gaseous MnCp(CO)(NCMe) (name: (acetonitrile)(carbonyl)(cyclopentadienyl)manganese) was studied in ωB97X-D3(BJ) (remark: a ground state's spin is unsure), where its Hirshfeld spin population on the carbonyl ligand equals -0.12 and its Hirshfeld spin population on the acetonitrile ligand equals 0.05.